Simulation summary

At the PET-OMat-S (machine-learned potential) level, Ni6Ag2Sn4BiSb (space group No. 1) shows an atomic volume of 18.1 Å³ per atom.